When cyclo[C(O)CCH2CHCHCCHCH]* → cyclo[C(O)CCHCHCHCCHCH]* + H* on Rh(100) is calculated with r2SCAN+rVV10//rev-vdW-DF2 (remark: not checked against measurements), the reaction energy for separately adsorbed reactants and products is -0.11 eV.
We ran PBE0-D3(BJ)//ωB97X-D3(BJ) on gaseous Mo(SiHCl2)I3 (remark: the singlet is spin-contaminated, so the true gap may be twice this) and found that its singlet–triplet gap (E_S − E_T) is 33.3 kJ mol⁻¹.